Simulation summary

When Y₂MgMnO₆ (space group P2₁/c, No. 14) is calculated with r2SCAN+U, the Mn magnetic moment is 2.60 μ_B.
When Hf₂Rh₅Al (space group Pbam, No. 55) is calculated with r²SCAN, the ⟨ε2^inter⟩ (800–2500 nm) is 31.